DFT results

* H/Rh(111) with 24.1 H atoms nm⁻² adsorbed on the originally clean surface, 0.75 nm² surface cell: rev-vdW-DF2//r2SCAN+rVV10 (remark: a rebuilt layer, which a real surface needn't reach; r2SCAN+rVV10 missed its lab check on level shifts; r2SCAN+rVV10's magnetism here may be an artefact) work function 5.10 eV, Δφ vs. the unmodified surface -0.34 eV
* Ti (titanium) in No. 194, isolated 0.23 nm thick (0001) slab, number of atomic layers N = 1: DFT (r2SCAN) (remark: this method missed its lab check on elements' work functions; magnetic here, unlike the bulk, perhaps spuriously) work function 4.10 eV
* NO overlayer on Ir(100), surface cell area 1.19 nm²: rev-vdW-DF2 (remark: a forced packing, past saturation) eΦ at an adsorbate coverage of 14.3 per nm² 5.70 eV, average net Bader charge on each adsorbate at 14.3 nm^-2 -0.34 e, eΦ at an adsorbate coverage of 15.1 per nm² 6.00 eV, average net Bader charge on each adsorbate at 15.1 nm^-2 -0.33 e
* CuAl₂ (copper dialuminide) in No. 140, isolated 0.75 nm thick (101) slab, 12 atomic layers, Al termination top and bottom, bulk-truncated d12(Al–Cu) = 0.34 Å, ordered F adatoms (4.3 nm⁻²) on the top face only: DFT (r2SCAN) (remark: this method missed its lab check on elements' work functions) average work function of the top and bottom surfaces 4.91 eV
* initially bare Ru(10-10), after adsorbing 6.5 N per nm², 0.92 nm² cell: RPBE//r2SCAN+rVV10 (remark: r2SCAN+rVV10 missed its lab check on level shifts; r2SCAN+rVV10's magnetism here may be an artefact) work function 5.37 eV, Δφ vs. the unmodified surface 0.80 eV
* Pt₂Si (diplatinum silicide) in No. 139, freestanding NW (wire axis ∥ [110], D = 0.8 nm), 18-atom Pt₁₂Si₆ repeat unit: DFT (r2SCAN) (remark: this method missed its lab check on elements' work functions; counted from a Fermi level inside its gap) work function 4.97 eV
* Al₃Zr (zirconium trialuminide) in No. 139, freestanding NW (wire axis ∥ [110], D = 0.56 nm), D0₂₃-type, 8 atoms per period along the axis, Al₆Zr₂: RPBE on rescaled r2SCAN geometries (remark: this method missed its lab check on elements' work functions; partly reconstructed from the ideal cut) work function 3.50 eV